monoclinic Ge4S7O (Cm); LDA (remark: doubtful: it includes the strain energy of another functional's geometry); energy relative to the composition-weighted average of GeS2 and GeO2 in their P63mc forms 66.12 meV/atom